Calculated properties

At the r2SCAN level, Bi2SeSI2 in Pmc21 (remark: doubtful: the cell and its end members may not have kept one structure) shows a formation energy referenced to the Pnma phases of BiSI and BiSeI of 3.336 meV atom⁻¹.